Formula, Case, Functional, Remark, Result
a-In-Zn-O (cation ratio In:Zn = 2:1), "In atom (bonded to 4 O and 1 H; to 4 O without the defect; 2.07 Å from the defect) at an O vacancy holding one H (charge -1; as H on metal; the missing O was bonded to 3 In; nearest metals In at 1.7 Å, In at 2.3 Å, In at 2.5 Å, In at 3.0 Å and In at 3.0 Å)", HSE06 on r2SCAN geometries, "such values missed their lab check, which had only other elements; a learned potential made the glass; the structure isn't a minimum in HSE06; it may ionize in a larger cell; metals trap two of the electrons, and in HSE06 such forms are almost never as stable as charge +1", ¹¹⁵In quadrupolar coupling constant C_Q 264 MHz
amorphous-phase In2O3, "In atom (bonded to 5 O; to 4 O without the defect; 3.25 Å from the defect) at an O vacancy holding one H (charge -1; as H on metal; the missing O was bonded to 3 In; nearest metals In at 1.7 Å, In at 1.9 Å, In at 2.2 Å, In at 3.3 Å and In at 3.7 Å)", DFT (r2SCAN), "such values missed their lab check, which had only other elements; a learned potential made the glass; the structure isn't a minimum in HSE06; it may ionize in a larger cell; metals trap two of the electrons, and in HSE06 such forms are almost never as stable as charge +1", ¹¹⁵In quadrupolar coupling constant C_Q -165 MHz; electric field gradient asymmetry parameter 0.66